Compound; Symmetry; Theory; Average volume per atom [A^3/atom]
ScSbSe2Te; Cm; rVV10; 28.5
Ta₅Fe; P4/mmm; r²SCAN; 16.9
Cr₅Mn; C2/m; PET-OMat-S (machine-learned potential); 11.5
Sc₇Ga₅Ge₆O₃₀; P1; MACE-MPA-0 (machine-learned potential); 12.4
Ga₂Al₂S₂Te₃Se; P1; GGA-PBEsol; 27.1
SnTiS₂Te₂; Imm2; optPBE-vdW; 29.1
SrPt2CuGa; I-4m2; PBEsol+SOC; 18.9
TaPtGe; Pnma; HSE; 15.9